Calculated properties

According to PBE, iron on the ruthenium site (FeRu) in B20 ruthenium monosilicide (25% Fe doping) has a calculated gap between filled and empty levels of 0.165 eV. At the HSE06@PBE level, cesium hexachlorostannate (Cs2SnCl6) (space group Fm-3m) shows a calculated gap between filled and empty levels of 3.871 eV.